Computed values

* BiCuS (space group Pnma): r2SCAN+rVV10 shear modulus 13 GPa, Young's modulus 35 GPa
* InSe$_{4}$Y$_{5}$ (space group I4/m, tetragonal), (001) slab: r2SCAN+rVV10 work function 3.11 eV
* NpPd$_{7}$ (space group Fm-3m, cubic), (311) slab: PBEsol surface energy 1.79 J/m2
* CaNi$_{6}$Si$_{4}$ (space group P-6m2, hexagonal): r2SCAN with the coupling to phonons Sommerfeld coefficient γ in r2SCAN, with any correction for spin-orbit coupling 15.60 mJ/(mol K²)